DFT results

[rev-vdW-DF2] the reaction N2H4* → 2 NH2* on Rh(211) precovered with 9.4 NH per nm², 1.07 nm² cell (remark: not checked against measurements): reaction energy at infinite separation of the adsorbed species = -1.40 eV
[RPBE//rev-vdW-DF2] dissociation of adsorbed CH3CH2I into adsorbed CH2CH2I and H on I-precovered Ru(0001) (4.9 I atoms per nm²), 1.02 nm² of surface per periodic cell (remark: not checked against measurements; an adsorbed state may be short-lived): reaction energy at infinite separation of the adsorbed species = 1.12 eV
[optB88-vdW//rev-vdW-DF2] Ti(cyclo[CCHCHCHCH])Cl3* → TiCl3* + cyclo[CCHCHCHCH]* on the Si/Ti-terminated Ti5Si3(0001) surface (remark: this method puts whole depositions too far uphill; a bond is so stretched that an adsorbate may be little more than its pieces; the program warned about an electronic state): reaction energy at infinite separation of the adsorbed species = -0.46 eV
[optB88-vdW//rev-vdW-DF2] the reaction AlH(Me-amd)* → AlH* + Me-amd* on Al/Cu-terminated θ-CuAl2(101), Me-amd: N,N'-dimethylacetamidinate (remark: this method puts whole depositions too far uphill): reaction energy at infinite separation of the adsorbed species = 0.36 eV
[RPBE//r2SCAN+rVV10] Si(111), with one H on each top Si atom, etch step (*Si)3Si(OH) + H2O2(g) → (*Si)2Si(OH)2 + *Si(OH) (H2O2 breaking the Si-Si back bond), 1.15 nm² cell (remark: not checked against measurements): product energy relative to the separated reactants = -2.54 eV
[rev-vdW-DF2] cleavage of CHNH2* into CNH2* + H* on a D0₂₃ ZrAl3(110) slab terminated by Al (remark: not checked against measurements): reaction energy at infinite separation of the adsorbed species = 0.19 eV
[optB88-vdW//rev-vdW-DF2] MoCl2(ads) → MoCl(ads) + Cl(ads) on Si-terminated Mo5Si3(110) (remark: this method puts whole depositions too far uphill): reaction energy at infinite separation of the adsorbed species = 0.20 eV
[r2SCAN+rVV10//rev-vdW-DF2] H-transfer step from adsorbed CHCCCHCHO to the Ir(100) surface, CHCCCHCHO* → CHCCCHCO* + H* (remark: not checked against measurements): reaction energy at infinite separation of the adsorbed species = -0.33 eV
[r2SCAN+rVV10] α-cristobalite SiO2(101) with 4.9 single silanols per nm², reaction O-SiH2(NEt2)* + O3 → O-SiH2(NEtCHMe-OOOH)* (oxidant's insertion; following O-H* + SiH2(NEt2)2 → O-SiH2(NEt2)* + HNEt2; the grafted Si is bonded to one O of the surface), 1.63 nm² cell (remark: not checked against measurements; other bonds change too): reaction energy from separated reactants to product = -2.19 eV
[r2SCAN on r2SCAN+rVV10 geometries] MgSiO3 (amorphous), reaction Mg-O + NH3 → Mg-NH2 + H-O of one molecule with one Mg-O bond, lowest value found among bonds of this type (remark: the same calculation in r2SCAN+rVV10 missed its lab check on reaction energies; a learned potential made the glass; the search is unsure in glasses with a metal; the attacked bond doesn't fully break): reaction energy ΔE referenced to the isolated molecule and the bare glass, negative if favorable = -0.27 eV
[RPBE//r2SCAN+rVV10] InF3(01-12), ligand transfer F* + HCOOH → HCOO* + HF, which hands HCOO to a top In atom (originally bonded to 6 F), 1.17 nm² cell (remark: not checked against measurements; the product has a lower form): E_rxn, isolated reactants to isolated products = 0.38 eV, desorption energy (E_des) of the gas-phase product = -0.01 eV
[r2SCAN+rVV10] bare Ge(100), with buckled dimers (p(2×2)), reaction WF5* → WF4* + F* (further dissociation; following WF6 → WF5* + F*; the grafted W is bonded to one Ge of the surface), cell cross-section 1.28 nm² parallel to the surface (remark: not checked against measurements): E_rxn = 0.23 eV, ΔE_rxn, product at the best site found = 0.12 eV
[r2SCAN on r2SCAN+rVV10 geometries] amorphous Zn2SiO4, reaction Zn-O + HF → Zn-F + H-O of one molecule with one Zn-O bond, mean over 3 typical bonds (remark: the same calculation in r2SCAN+rVV10 missed its lab check on reaction energies; a learned potential made the glass; the search is unsure in glasses with a metal; many such bonds gave no path; at some sites the attacked bond doesn't fully break): reaction energy ΔE referenced to the isolated molecule and the bare glass, negative if favorable = 0.61 eV
[r2SCAN on r2SCAN+rVV10 geometries] amorphous WO3, reaction W-O + HCl → W-Cl + H-O of one molecule with one W-O bond, lowest found in a search over such bonds (remark: the same calculation in r2SCAN+rVV10 missed its lab check on reaction energies; a learned potential made the glass; its cells are open ones, with large voids; the search is unsure in glasses with a metal): reaction energy ΔE referenced to the isolated molecule and the bare glass, negative if favorable = -1.05 eV
[r2SCAN+rVV10] Si30B8O72 model of borosilicate glass with four B for every 15 Si, reaction Si-O + H2 → Si-H + H-O of one molecule with one Si-O bond, scission of a representative 1.63 Å bond, with 4 O around the attacked silicon and 2 Si subtending 124° at the leaving oxygen (remark: this method missed its lab check on reaction energies; the glass is a bond-switching model): reaction energy ΔE referenced to the isolated molecule and the bare glass, negative if favorable = 1.39 eV
[optB88-vdW//rev-vdW-DF2] dissociation of adsorbed CH3OH into adsorbed CH2OH and H on Mo(110) at an EtCp precoverage of 2.3 nm⁻², 1.75 nm² of surface per periodic cell (remark: not checked against measurements): reaction energy at infinite separation of the adsorbed species = -0.46 eV
[optB88-vdW//rev-vdW-DF2] SiH3Cl* → SiH3* + Cl* on the Si-terminated Mo3Si(110) surface with 3.0 CO/nm² preadsorbed, 1.35 nm² of surface per periodic cell (remark: not checked against measurements): reaction energy at infinite separation of the adsorbed species = 0.06 eV
[rev-vdW-DF2] reaction HfCpCl* → HfCl* + (Cp)* on Hf/N-terminated HfN(100) (remark: this method puts whole depositions too far uphill): reaction energy at infinite separation of the adsorbed species = 1.30 eV
[r2SCAN+rVV10//rev-vdW-DF2] the reaction MoBr4* + SiI3* → MoBr3* + SiBrI3* on Mo/Si-terminated tetragonal MoSi2(110) (remark: this method puts whole depositions too far uphill): reaction energy at infinite separation of the adsorbed species = 1.24 eV
[rev-vdW-DF2] the reaction TaH2(NH3)Cp2* → TaH2Cp2* + NH3* on N-terminated ε-TaN(10-11) (remark: this method puts whole depositions too far uphill; an adsorbate's ring lies on the surface, and has nearly left its metal): reaction energy at infinite separation of the adsorbed species = -1.40 eV
[RPBE//rev-vdW-DF2] Al(N(CH3)2)2Cl* decomposition to Al(N(CH3)2)2* + Cl* on the Al termination of NiAl(100) (remark: this method puts whole depositions too far uphill): reaction energy at infinite separation of the adsorbed species = 0.11 eV
[optB88-vdW//rev-vdW-DF2] Al(C2H5)Cl(ads) → Al(C2H5)(ads) + Cl(ads) on Al-terminated Ni2Al3(10-11) (remark: this method puts whole depositions too far uphill): reaction energy at infinite separation of the adsorbed species = -0.46 eV
[optB88-vdW//rev-vdW-DF2] reaction N2* → 2 N* on Al/Cu-terminated η2-CuAl(001) (axes b < c < a) (remark: not checked against measurements): reaction energy at infinite separation of the adsorbed species = -0.84 eV
[ωB97M-V//r2SCAN+rVV10] clean Y2O3(111), bixbyite (D5_3) structure, ligand transfer O* + BF3 → O-BF2* + F*, which hands F to a top Y atom (originally bonded to 5 O), simulation cell with a 1.94 nm² cross-section parallel to the surface (remark: not checked against measurements; the ligand ends on another atom): reaction energy relative to the separated reactants = -3.01 eV